Simulation summary

- (11$\bar{2}$0) slab in vacuum with 3 cation layers cleaved from bulk wurtzite GaN (space group P6_3mc), clean slab: r2SCAN+rVV10 (remark: not checked against measurements) effective coordination number in cation layer 1 (counted from the surface, mean of both faces) 2.9, effective coordination number in cation layer 2 (counted from the surface, mean of both faces) 4.0
- the gas-phase reaction IrH(CO)4 → Ir(CO)4 + H: a collision-limit estimate on CCSD(T)//PBE0-D3(BJ) with Lindemann falloff (remark: not checked against measurements) log10 of an upper bound on the rate constant in s⁻¹ (300 °C, in 100 Pa of N2) -11.9